DFT results

1. wurtz-stannite Ag2CdS4Si: OFR2 (remark: doubtful: it includes the strain energy of another functional's geometry) energy of formation -0.52 eV/atom
2. monoclinic RhSc4Zr (C2/m): BEEF-vdW (remark: doubtful: it includes the strain energy of another functional's geometry) energy of formation -0.33 eV/atom